SiH3(NMe2) adsorbed on bare W(110), coverage 0.88 per nm², intact
functional: r²SCAN+rVV10
shortest Si_ads–W_surf bond distance: 2.54 Å
shortest N_ads–W_surf bond distance: 2.29 Å
shortest H_ads–W_surf bond distance: 1.81 Å
largest Si-H bond length change upon adsorption: 0.236 Å
largest Si-N bond length change upon adsorption: 0.132 Å
largest C-N bond length change upon adsorption: 0.027 Å